DFT results

VB2 (P6/mmm), on the lattice of TaB2
functional: GGA-PBE
density of states within about 0.2 eV of the Fermi level: 0.628 states/eV per atom
mean Fermi velocity: 3.657 10⁵ m/s